Y2CSe (space group R-3m), temperature: 600, bands: hse06, doping: 19 / Boltzmann transport in two models of scattering (r2SCAN's bands fitted to HSE06's, with spin-orbit coupling) / two-signed Seebeck coefficient at 600 K: 0.0 μV/K
Pb2SSb2Te4 (space group No. 164), temperature: 600, bands: hse06, doping: 19 / Boltzmann transport in two models of scattering (r2SCAN's bands fitted to HSE06's, without spin-orbit coupling) / two-signed Seebeck coefficient at 600 K: 0.0 μV/K
Ba4N4V (space group No. 2), temperature: 600, bands: hse06, doping: 19 / Boltzmann transport in two models of scattering (r2SCAN's bands fitted to HSE06's, with spin-orbit coupling) / two-signed Seebeck coefficient at 600 K: 25 μV/K